Calculated properties

formula  symmetry  case  functional  remark  surface energy [J/m2]
SrPd2Sb2(100) surface  P4/nmm, tetragonal  13.9 Å film  r2SCAN+SOC  doubtful: it includes the strain energy of another functional's geometry  0.69
Fe8Co2Si(100) surface  C2/m, monoclinic  20.6 Å film  HISS  doubtful: it includes the strain energy of another functional's geometry  2.22
MoIr2Al(110) surface  P4/mmm, tetragonal  8.0 Å film  HISS  doubtful: it includes the strain energy of another functional's geometry  3.28
KAuO2(100) surface  Cmcm, orthorhombic  8.7 Å film  DFT-PBEsol  -  0.20
Sc2C(10-11) surface  R-3m, rhombohedral  14.1 Å film  DFT-HSE06  doubtful: it includes the strain energy of another functional's geometry  1.70
La2Ni2Ga(100) surface  P4/mbm, tetragonal  7.2 Å film  r2SCAN+rVV10  -  1.33
MgTi2C(11-20) surface  R-3m, rhombohedral  4.6 Å film  DFT-HSE06  doubtful: it includes the strain energy of another functional's geometry  2.27
HfZrN2O(100) surface  I4mm, tetragonal  8.0 Å film  DFT-PBEsol  -  1.16
Sr6RhSb2(10-10) surface  P-62m, hexagonal  22.5 Å film  DFT-HSE06  doubtful: it includes the strain energy of another functional's geometry  0.37
Zr5Ru4Ni(110) surface  P4/mmm, tetragonal  4.5 Å film  r2SCAN+rVV10  doubtful: it includes the strain energy of another functional's geometry  2.15
Pd4Au5(100) surface  I4/mmm, tetragonal  12.8 Å film  DFT-PBEsol  -  1.73
Ga2PBi  I-42d  (110) surface, 8.3 Å film  WC  doubtful: it includes the strain energy of another functional's geometry  0.56